Calculated properties

According to r²SCAN, a neutral Nb vacancy defect (Vac_{Nb}) in ZrNbMn4 (F-43m) (24-atom cell, from the pure elements) has a formation energy of 3.8 eV. At the r²SCAN level, LaPtPdIn(11-20) (P-6m2) (11.5 Å film) shows a calculated band gap of 0.0 eV. At the r2SCAN+SOC level, a substitutional Mg impurity at the Ti site (Mg_{Ti}) in Ti2AlC MAX phase (P63/mmc) (1 in 16) shows a density of states within about 0.4 eV of the Fermi level of 0.401 states/eV per atom. According to MGGAC, a neutral Mg vacancy in MgMnSi (P4/nmm) (24-atom cell) has a density of states within about 0.4 eV of the Fermi level of 0.492 states/eV per atom, a spin polarisation near the Fermi level of -17.09 %, a net spin moment of the cell of 19.52 μB and a largest spin moment on one atom of 2.662 μB. According to r²SCAN, a neutral Sb vacancy in YPd4Sb2 (P42/mnm) (28-atom cell) has a density of states within about 0.4 eV of the Fermi level of 0.491 states/eV per atom. At the r²SCAN level, a substitutional Pd impurity at the In site (Pd_{In}) in phi-AgIn2 (I4/mcm) (1 in 16) shows a lattice constant a of 6.848 Å, a lattice constant c of 5.680 Å and a change in volume per atom of -1.015 %. At the MGGAC level, a neutral Al vacancy defect (Vac_{Al}) in TiGaAl (I41/amd) (24-atom cell) shows a density of states within about 0.4 eV of the Fermi level of 0.441 states/eV per atom. According to HSEsol, a thin (11-20)-oriented layer of HgZnS2 (about 8 Å thick (on the ordered crystal's own axes), with Se for the outermost S) has an ionization potential of 6.4 eV. At the HSE level, the (100) surface of Mg5LaY2 (I4/mmm) (13.2 Å film) shows a calculated band gap of 0.0 eV. At the r²SCAN level, Cs2Na4CuAgO4 (Cmmm) shows an onset of strong absorption (10 per μm) of 3.506 eV, a reflectance at 589 nm of 12.82 %, a refractive index at 589 nm of 2.116, an extinction coefficient at 589 nm of 0.000, a refractive index at 193 nm of 1.392 and an extinction coefficient at 193 nm of 1.274. According to GGA-PBEsol, In2Ga2PSb3(11-20) (P3m1) (8.7 Å film) has an ionization potential of 4.9 eV. According to GGA-PBEsol, Co2Ni3Ru (P4/mmm) has a volume of 11 Å³/atom.